MgCl2, sheet / DFT-PBEsol (remark: without LO-TO splitting) / maximum zone-center phonon frequency (no LO-TO splitting) 396 1/cm